Simulation summary

At the rev-vdW-DF2 level, Rh(cyclo[CH2CHCHCHCHCH]) adsorbed on Rh(100) (remark: this method missed its lab check; a bond is so stretched that an adsorbate may be little more than its pieces) shows a formation energy (against Rh(s), CH4(g) and H2(g)) of 4.75 eV.
According to rev-vdW-DF2, subsurface B interstitial at the Al-terminated θ-CuAl2(001) surface (B in its lowest-energy position at 2.15–5 Å depth, 1.4 atoms nm⁻²) has a largest displacement of a host atom of 0.81 Å and a strain energy of the host lattice of 0.90 eV.
At the HSE06+rVV10 on r2SCAN+rVV10 geometries level, one Sc atom on a free-standing octahedral (1T) ZrS2 monolayer missing one S atom from the upper face and a nearest S atom from the lower face (adsorbed state, 46-atom supercell of the sheet) shows a highest filled level relative to the vacuum (on the atom's side) of -5.33 eV and a lowest empty level relative to the vacuum (on the atom's side) of -4.86 eV.
According to r2SCAN-D4/SMD//B3LYP-D4 with no outer waters, the aqueous conversion of [Ce(C4H5NO4)(H2O)6]⁺ (tricapped trigonal prismatic, doublet, ligand bound by 1 amine N and 2 carboxyl O) to [Ce(C4H5NO4)(H2O)5]⁺ (dodecahedral, doublet, ligand bound by 1 amine N and 2 carboxyl O) (balanced by liquid water; ligand, in any protonation state: L-aspartate) (remark: not checked against measurements; Ce's f orbital was held fixed, which can move it by several kJ/mol) has a standard Gibbs energy change at 25 °C of -0.1 kJ/mol.
At the r2SCAN on HSE06 geometries level, interstitial Au in wurtzite GaN [P63mc] (charge 0, spin 1/2, about C1 symmetry, nucleus: N with 4 Ga at 1.90 to 1.96 Å, 1.9 Å from the atom with the most spin) (remark: in a test radical the isotropic part was over 25% off the all-electron value) shows an isotropic ¹⁴N hyperfine coupling a of 27.4 MHz and an axial ¹⁴N hyperfine coupling b (A∥ = a + 2b) of 3.52 MHz.
At the HSE06 on r2SCAN+rVV10 geometries level, antimony-doped 2H-MoS2 (P63/mmc) at a doping concentration of 2.3×10²¹ cm⁻³ (6.25% of S sites) (layered bulk, periodic dopants (q = 0), undoped r2SCAN+rVV10 cell, w/o SOC) (remark: not checked against measurements; its carriers just fill a band of the ordered array, and might be free in a random alloy) shows a calculated change in the band gap on doping (between the host-like band edges) of -0.248 eV.
According to ωB97X-D3(BJ), the gas-phase protolysis Cu(iPr-amd) + CH3OH → Cu(CH3O) + HiPr-amd (HiPr-amd: N,N'-diisopropylacetamidine, iPr-amd: N,N'-diisopropylacetamidinate) has a reaction entropy at 298 K and 1 bar of 19.7 J/(mol K).
At the harmonic transition-state theory on optB88-vdW//rev-vdW-DF2 level, the reaction Al(C2H5)2(Cp)* → Al(C2H5)2* + (Cp)* on Al-terminated NiAl(100) (remark: the same calculation in rev-vdW-DF2 missed its lab check on barriers; no saddle was found on the path) shows a log10 of the backward rate constant in s⁻¹ (300 °C, per site at unit coverages) of 6.4 and a log10 of the reaction probability per collision from the gas (300 °C) of 0.0.
At the RPBE ΔSCF on r2SCAN+rVV10 geometries level, a Si atom (in C3H9Si; bonded to 3 C, and to 3 Re of the surface) of the adsorbed product of the step SiMe3(NMe2) → SiMe3* + NMe2* on bare Re(0001) surface (surface concentration Γ = 0.95 nm⁻²) (remark: not checked against measurements; the product may have lower forms) shows a core-level Si 2p3/2 binding-energy shift (relative to Si bonded to N and 3 C in gaseous SiMe3(NMe2), after adding the adsorbate-free surface's work function) of -1.13 eV.
At the r2SCAN on r2SCAN+rVV10 geometries level, a free-standing rutile (P42/mnm) GeO2(110) slab with 6 cation layers (2×1 cell, bare, 1 Si_Ge per 36 Å² cell, dopants in the second cation layer) (remark: not checked against measurements) shows a solution energy (taking up α-cristobalite and giving off rutile GeO2) of 0.632 eV per Si and a change on doping in the vacuum-level step (face near the dopants minus far face) of 0.06 eV.
According to r2SCAN+rVV10, a short-circuited TiN(111)/Al0.67Sc0.33N(0001)/TiN(111) capacitor with a wurtzite film and Ti-terminated electrodes (8 cation planes thick, ordered alloy with zigzag chains of the rarer cation, rock-salt TiN strained to fit the film, single domain, with In in place of all the outermost cations at its top interface, polarized away from the top interface, planes counted from the interface that the polarization points away from) (remark: not checked against measurements; the electrode is strained by up to 5.6%; an interface reacted) has a density of states at the Fermi level in cation plane 1 of 0.090 per eV per cation, a density of states at the Fermi level in cation plane 2 of 0.0060 per eV per cation, a density of states at the Fermi level in cation plane 3 of 0.0016 per eV per cation, a density of states at the Fermi level in cation plane 4 of 0.00024 per eV per cation, a density of states at the Fermi level in cation plane 5 of 0.00044 per eV per cation and a density of states at the Fermi level in cation plane 6 of 0.0019 per eV per cation.
According to r²SCAN, carbon incorporated on the oxygen sublattice complexed with strontium incorporated on the hafnium sublattice in HfO2 [Pca2_1] (charge -1, at a 3-fold site of O, C1 symmetry, atom: the defect's C, with 1 O, 3 Hf and 1 Sr as neighbours) has an on-site force constant (stiffest axis, with all other atoms held) of 28.7 eV/Å², an on-site force constant (middle axis, with all other atoms held) of 19.1 eV/Å² and an on-site force constant (softest axis, with all other atoms held) of 7.25 eV/Å².
According to PW6B95-D3(BJ)//ωB97X-D3(BJ), the vapor-phase conversion of AlH(C2H5)2 and BH3 into AlH2(C2H5) and BH2CH2CH3 by exchange of ligands (remark: not checked against measurements) has a reaction enthalpy at 298 K of -22.2 kJ/mol.
At the LAK on r2SCAN geometries level, an O atom (bonded to 4 In at 2.09 to 2.34 Å) in amorphous In2O3 (defect-free, quenched sample 7) (remark: such values missed their lab check; a learned potential made the glass) shows a quadrupole coupling C_Q of ¹⁷O of -1.90 MHz.
At the harmonic transition-state theory on optB88-vdW//rev-vdW-DF2 level, the reaction Ni(CH2CHCH2)2* → Ni(CH2CHCH2)* + CH2CHCH2* on Ni/Si-terminated NiSi(111) precovered with 7.8 Ni per nm² (1.16 nm² cell) (remark: the same calculation in rev-vdW-DF2 missed its lab check on clean surfaces' barriers; the barrier may be far too high, as the path may not begin at the reactant's lowest pose; may be too fast, as any rise to the separated fragments isn't counted) shows a log10 of the reaction probability per collision from the gas (300 °C) of 0.0.
According to ωB97M-V//ωB97X-D3(BJ), the gas-phase dissociation MgH(NMe2)⁺ → MgH + NMe2⁺ (rearranged) (remark: not checked against measurements) has a dissociation energy at 0 K of 1.46 eV.
At the r2SCAN+rVV10//rev-vdW-DF2 level, the reaction Zn(C2H5)2* → Zn(C2H5)* + C2H5* on W(110) (remark: this method puts whole depositions too far uphill) shows a reaction energy (each species adsorbed separately) of -0.89 eV.
According to RPBE//rev-vdW-DF2, the reaction Al(CH3)* → Al* + CH3* on Al/Rh-terminated RhAl(110) precovered with 5.9 Al(CH3) per nm² (1.01 nm² cell) (remark: the layer rearranges into a higher form than its reference, and a lower one may exist; the barrier may be too high, as the path starts above the reactants' lowest state; the saddle has no imaginary mode on a rigid slab) has a reverse activation barrier from the separately adsorbed products of 0.15 eV.
At the r2SCAN+rVV10 level, a surface Ge atom (bonded to 3 Ge, and to In of the adsorbate; 0.3 Å below the adsorbate-free surface's top heavy atom; one of 2 alike) beside the adsorbed product of the step InMe2* → InMe* + Me* (earlier: InMe3 dissociates at its bond to Me) on bare Ge(100) in the p(2×2) buckled-dimer reconstruction (surface concentration Γ = 0.78 nm⁻²) (remark: the product may have lower forms) shows a shortest bond length Ge-Ge of 2.49 Å, a longest bond length Ge-Ge of 2.52 Å and a bond length Ge-In (to the adsorbate) of 2.69 Å.
According to HSE06, W on Zr's site in monoclinic ZrO2 [P21/c] (charge -1, spin 3/2, about C1 symmetry, nucleus: O with 3 Zr at 2.13 to 2.28 Å and 1 W at 2.20 Å, 2.2 Å from the atom with the most spin) has a net p spin on the atom (in its PAW sphere) of 0.018 electrons.
At the TASK level, an O vacancy near the interface of Al2O3 on As-terminated GaAs(001) (2.5 Å into the amorphous Al2O3 from interface 1, the upper As-terminated (001) face of GaAs against Al2O3, at a site bonded to 3 Al) (remark: one site in one model; a lower structure may be missing; the same calculation in HSE06 missed its lab check) shows an effective correlation energy U (charge +1) of -0.28 eV.
At the HSE06-D3(BJ)//r2SCAN+rVV10 with a ωB97M-V cluster correction level, the etch step (*Si)3SiBr + MeOH(g) → (*Si)3Si(OCH3) + HBr(g) (MeOH replacing Br) on bromine-terminated silicon (111) with one Si-Br bond per top-layer atom (supercell cross-section 1.15 nm²) (remark: r2SCAN+rVV10 missed its lab check on barriers) shows an activation barrier (from the adsorbed state) of 2.55 eV, a transition-state energy (relative to the separated reactants) of 2.33 eV, a reverse barrier (from the adsorbed products) of 2.40 eV and an overall barrier (largest rise from any state to a later one, desorption included) of 2.55 eV.
According to ωB97M-V/SMD//B3LYP-D4, the aqueous cleavage of the Si-Ge bond of SiF3-Ge(SiH3)3 (a cluster model of SiGe) by water (3 further explicit waters, in pure water, associative path) (remark: this method missed its lab check; in ωB97M-V/SMD it lies below a neighboring minimum, so is no barrier from that side) has a Gibbs energy of the third transition state relative to the separated reactants (H transfer, 25 °C) of 35.7 kJ/mol.
According to PBEsol + non-self-consistent spin-orbit coupling on rescaled r2SCAN geometries, a freestanding 0.48 nm thick membrane with (110) surface orientation, made of ZrSi2 [Cmcm] (atomic layers: 8, termination: Si on both faces, as-cut spacing to next Si layer: 0.37 Å, temperature: 300 K, transport direction: [001]) (remark: not checked against measurements; partly reconstructed from the ideal cut) has a ballistic conductance per width (Fermi level shifted by -0.2 eV) of 2.70 G₀/nm, a ballistic conductance per width (Fermi level shifted by -0.1 eV) of 3.02 G₀/nm, a ballistic conductance per width (Fermi level shifted by +0.1 eV) of 3.43 G₀/nm and a ballistic conductance per width (Fermi level shifted by +0.2 eV) of 3.16 G₀/nm.